First-principles data

1. the reaction SiFN(CH3)2* → SiN(CH3)2* + F* on Si-terminated hexagonal MoSi2(10-11): optB88-vdW//rev-vdW-DF2 (remark: not checked against measurements) ΔEr (each adsorbed species calculated separately) 0.13 eV
2. otherwise clean (10-10) surface of GaN subjected to −3.0% strain in the surface plane, reaction H* + H* → H2(g) (recombinative desorption) at two bonded surface atoms (Ga-H and N-H), 1.24 nm² supercell: r²SCAN+rVV10 (remark: not checked against measurements) reaction energy ΔEr to the isolated products 2.01 eV, surface reaction energy excluding product desorption 1.82 eV, E_des of the gaseous product 0.19 eV
3. a-Si3N4 with an areal density of 4.3 per nm² for NH2 and 4.3 per nm² for NH, reaction N-H* + Ru(EtCp)(dmpd) → N-Ru(EtCp)* + Hdmpd (Ru(EtCp)(dmpd) = (2,4-dimethylpentadienyl)(ethylcyclopentadienyl)ruthenium) at a full inhibitor layer of butanal (bound by butanal → C4H8O*; 0.9 per nm²), surface cell area 1.16 nm²: rev-vdW-DF2//r²SCAN+rVV10 (remark: not checked against measurements; its edge-sharing tetrahedra may be unusually reactive; one patch of a glass that a learned potential made; the slab has a lower form) final-state energy with products adsorbed, relative to reactants at infinite separation -0.20 eV, overall energy change of reaction from isolated reactants to isolated products 0.66 eV
4. amorphous Al2O3 with 7.2 OH per nm², reaction OH* + BuCCH → C6H9* + H2O (BuCCH = 1-hexyne), 1.11 nm² cell: rev-vdW-DF2//r²SCAN+rVV10 (remark: not checked against measurements; one patch of a glass that a learned potential made; the slab has a lower form) final-state energy with products adsorbed, relative to reactants at infinite separation 0.36 eV, overall energy change of reaction from isolated reactants to isolated products 1.39 eV, reaction energy including product desorption, relative to the separated reactants, with the surface annealed 1.15 eV, product desorption energy 1.03 eV
5. *AlHI2 → *AlI2 + *H on the Al/Ni-terminated NiAl(110) facet: r²SCAN+rVV10//rev-vdW-DF2 (remark: this method puts whole depositions too far uphill) ΔEr (each adsorbed species calculated separately) -0.15 eV
6. hydrogenated amorphous SiC with 42 atomic percent hydrogen (simulated as Si40C44H60), reaction Si-Si + NH3 → Si-NH2 + H-Si of one molecule with one Si-Si bond, lowest value found among bonds of this type: PBE0-D3(BJ) on r²SCAN+rVV10 geometries (remark: the same calculation in r2SCAN+rVV10 missed its lab check on reaction energies; the glass is a bond-switching model) reaction energy ΔE referenced to the isolated molecule and the bare glass, negative if favorable -0.29 eV
7. SiHF2* → SiHF* + F* step on the Si-terminated IrSi(011) slab (axes b < a < c): RPBE//rev-vdW-DF2 (remark: not checked against measurements) ΔEr (each adsorbed species calculated separately) -0.24 eV
8. m-HfO2(001) surface hydroxylated with 7.6 bridge-bonded OH per nm², reaction O-H* + O-Hf(C5H5)(NMe2)2* → (O)2Hf(C5H5)(NMe2)* + HNMe2 (later ligand exchange; following O-H* + HfCp(NMe2)3 → O-Hf(C5H5)(NMe2)2* + HNMe2; the grafted Hf is bonded to two O and one OH of the surface), 1.06 nm² supercell: HSE06-D3(BJ)//r²SCAN+rVV10 (remark: not checked against measurements) reaction energy ΔEr to the isolated products 0.10 eV, reaction energy to the separated products at the best site found -0.03 eV, surface reaction energy excluding product desorption -1.22 eV, E_des of the gaseous product 1.32 eV
9. the reaction SiH* → H* + Si* on Co/Si-terminated CoSi(100): RPBE//rev-vdW-DF2 (remark: not checked against measurements) ΔEr (each adsorbed species calculated separately) -0.05 eV
10. Si0.5Ge0.5(100)-(2×1), with one F on each dimer atom, etch step (*Ge)GeF3 + H(g) → *Ge• + GeHF3(g) (H• breaking the last Ge-Ge back bond; once the site has reacted with 2 F2), 1.22 nm² cell: rev-vdW-DF2//r²SCAN+rVV10 (remark: not checked against measurements; one random arrangement of the alloy) ΔEr from isolated reactants to desorbed products -1.49 eV
11. otherwise clean Si(001)-2×1 at ε∥ = −3.0%, reaction SiH2* → SiH* + H* (decomposition of an adsorbed fragment; the group's H moves to a surface Si atom that is two bonds from its site) bridging the two atoms of one dimer (Si and Si), 2.22 nm² supercell: rev-vdW-DF2//r²SCAN+rVV10 (remark: not checked against measurements; the path was followed in a higher electronic state) ΔE_rxn 0.22 eV
12. the reaction NbH3Cp2* → NbH3(cyclo[CCHCHCHCH])(Cp)* + H* on Si-terminated NbSi2(10-12): optB88-vdW//rev-vdW-DF2 (remark: this method puts whole depositions too far uphill) ΔEr (each adsorbed species calculated separately) -0.66 eV
13. the reaction TiCl4* + H* → TiCl3* + HCl* on Al-terminated Al3Ti(110): optB88-vdW//rev-vdW-DF2 (remark: this method puts whole depositions too far uphill) ΔEr (each adsorbed species calculated separately) 1.76 eV
14. bare W(110) slab, reaction HfCl4 → HfCl3* + Cl* at a full inhibitor layer of hexanethiol (bound by HexSH → C6H13S* + ½ H2; 6.1 per nm²), less one molecule per cell,, surface cell area 1.48 nm²: optB88-vdW//r²SCAN+rVV10 (remark: not checked against measurements; the inhibitors move aside, over an unknown barrier; the reference layer relaxed to a lower form) final-state energy with products adsorbed, relative to reactants at infinite separation -0.55 eV
15. the reaction MoF4* → MoF3* + F* on Mo(321): optB88-vdW//rev-vdW-DF2 (remark: this method puts whole depositions too far uphill) ΔEr (each adsorbed species calculated separately) -0.68 eV
16. reaction Ti(CH3CH(CH2)CH3)Cl3* → Ti(CH3C(CH2)CH3)Cl3* + H* on Al-terminated γ-TiAl(110): RPBE//rev-vdW-DF2 (remark: this method puts whole depositions too far uphill) ΔEr (each adsorbed species calculated separately) 0.46 eV
17. reaction vtms* → Si(CH3)3* + CH2CH* on Cu(111), vtms: vinyltrimethylsilane, SiC5H12: RPBE//rev-vdW-DF2 (remark: not checked against measurements) ΔEr (each adsorbed species calculated separately) 0.67 eV
18. *NH3 + *Cl → *NH2 + *HCl on the mixed Al/Sc-terminated Al3Sc(111) surface: RPBE//rev-vdW-DF2 (remark: not checked against measurements) ΔEr (each adsorbed species calculated separately) 1.39 eV
19. elementary step CH3C(CH3)OH* + * → CH3C(CH3)O* + H* on Ru(0001): r²SCAN+rVV10//rev-vdW-DF2 (remark: not checked against measurements) ΔEr (each adsorbed species calculated separately) -0.57 eV
20. clean (100)-oriented TiN surface, reaction triazole → C2H2N3* + H* (by N-H scission, on the surface's metal atoms; triazole = 1,2,4-triazole), surface cell area 1.16 nm²: RPBE//r²SCAN+rVV10 (remark: not checked against measurements) final-state energy with products adsorbed, relative to reactants at infinite separation -0.66 eV
21. the reaction MoF6* + Si* → MoF5* + SiF* on Si-terminated Mo5Si3(110): rev-vdW-DF2 (remark: this method puts whole depositions too far uphill) ΔEr (each adsorbed species calculated separately) -1.90 eV
22. bare C54-TiSi2(001), reaction Ru(cymene)(chd) → Ru(chd)* + cymene* (Ru(cymene)(chd) = (1,3-cyclohexadiene)(p-cymene)ruthenium), 1.57 nm² cell: RPBE//r²SCAN+rVV10 (remark: not checked against measurements; other bonds change too; the slab has a lower form) ΔE_rxn (separated reactants → adsorbed products, surface annealed) -1.13 eV
23. elementary step SiHCl3* + * → SiHCl2* + Cl* on Ir(111): rev-vdW-DF2 (remark: not checked against measurements) ΔEr (each adsorbed species calculated separately) -1.39 eV
24. surface reaction SiCl2I2* → SiClI2* + Cl* on the Ni-terminated δ-Ni2Si(100) surface (axes b < a < c): optB88-vdW//rev-vdW-DF2 (remark: not checked against measurements; a bond is so stretched that an adsorbate may be little more than its pieces) ΔEr (each adsorbed species calculated separately) -1.47 eV
25. the reaction Ta((CH3)3CN)(N(CH3)2)2(NH3)* → Ta((CH3)3CN)(N(CH3)2)(NH3)* + N(CH3)2* on N-terminated ε-TaN(10-11): RPBE//rev-vdW-DF2 (remark: this method puts whole depositions too far uphill) ΔEr (each adsorbed species calculated separately) -0.93 eV
26. AlN(0001) with 75% of the surface Al atoms bearing NH2 and 25% bearing NH3, reaction N-H* + Ru(C6H6)(chd) → N-Ru(C6H6)(chd·H)* (Ru(C6H6)(chd) = (benzene)(1,3-cyclohexadiene)ruthenium), surface cell area 1.00 nm²: optB88-vdW//r²SCAN+rVV10 (remark: not checked against measurements; includes a surface proton's move; the polar slab has an unscreened field) ΔE_rxn (separated reactants → adsorbed products, surface annealed) 0.44 eV
27. CH2OH* → CH2* + OH* on Rh(211): r²SCAN+rVV10//rev-vdW-DF2 (remark: not checked against measurements; the slab's lower magnetic state isn't used) ΔEr (each adsorbed species calculated separately) -0.71 eV
28. the reaction Al(C2H5)2(acac)* → Al(C2H5)(acac)* + C2H5* on Al-terminated RuAl(100), acac: acetylacetonate: RPBE//rev-vdW-DF2 (remark: this method puts whole depositions too far uphill) ΔEr (each adsorbed species calculated separately) -0.23 eV
29. amorphous SiO2 with 4.1 OH per nm², reaction O-H* + HfCp(NMe2)3 → O-Hf(C5H5)(NMe2)2* + HNMe2 (HfCp(NMe2)3 = (cyclopentadienyl)tris(dimethylamido)hafnium) at a full inhibitor layer of butyltrihydroxysilane (bound by Si(nBu)(OH)3 + H* → SiC4H11O2* + H2O; 2.8 per nm²), 1.45 nm² cell: rev-vdW-DF2//r²SCAN+rVV10 (remark: not checked against measurements; one patch of a glass that a learned potential made; the separated products may be too high; the slab has a lower form) overall energy change of reaction from isolated reactants to isolated products 0.03 eV
30. a-MoO3 with 4.1 OH/nm² (Mo native oxide model), reaction O-H* + Hf(NMe2)4 → O-Hf(NMe2)3* + HNMe2 (Hf(NMe2)4 = tetrakis(dimethylamido)hafnium), surface cell area 1.46 nm²: r²SCAN+rVV10 (remark: not checked against measurements; one patch of a glass that a learned potential made) overall energy change of reaction from isolated reactants to isolated products -1.90 eV, reaction energy including product desorption, relative to the separated reactants, with the surface annealed -2.25 eV
31. elementary step CH3N(CH3)CH2CH2NCH3* + * → CH3N(CH3)CH2CHNCH3* + H* on CoSi2(111) with Si termination: optB88-vdW//rev-vdW-DF2 (remark: not checked against measurements) ΔEr (each adsorbed species calculated separately) 0.25 eV